Computed values

indium gallium zinc oxide (InGaZnO4) (space group P2/m), Si substituting for Ga next to Mg substituting for Zn (SiGa–MgZn), Ga and Zn ordered in rows, charge +1, atom: Mg with 5 O at 1.96 to 2.19 Å, part of the defect by r2SCAN ΔSCF (remark: such values missed their lab check, which had only other elements; the frozen core may make Mg's shifts 10 to 20% too large) -> Mg 2p XPS chemical shift vs. Mg on the Zn site (q = 0) 0.52 eV, initial-state contribution to the Mg 2p core-level shift relative to substitutional Mg on the Zn site in charge state 0 0.48 eV, final-state contribution to the Mg 2p core-level shift relative to Mg on the Zn site in charge state 0 0.04 eV
rock-salt magnesium monoxide, O vacancy defect next to N substituting for O (VO–NO), charge -1, atom: Mg with 1 N at 2.05 Å and 4 O at 2.11 to 2.16 Å, 2.1 Å from the defect by r2SCAN ΔSCF (remark: such values missed their lab check, which had only other elements; the frozen core may make Mg's shifts 10 to 20% too large) -> Mg 2p binding energy shift with respect to the pristine bulk -1.33 eV, initial-state component of the magnesium 2p XPS chemical shift, referenced to the defect-free host -0.91 eV, ΔE_B(Mg 2p) due to final-state effects (vs. the pristine host) -0.42 eV